Calculated properties

PET-MAD-S 1.6 (machine-learned potential) gives a (11-20)-oriented surface of HfPo (P63/mmc, #194) (slab thickness = 7.4 Å) an E_surf of 0.7 J/m².

MACE-MPA-0 (machine-learned potential) predicts that a (010)-oriented surface of VHfO4 (P2/c, #13) (slab thickness = 10.2 Å) has an E_surf of 0.5 J/m².